Na2Be(CO3)2 (space group #5) / PBE0 / magnetic moment per atom 0.00 μ_B/atom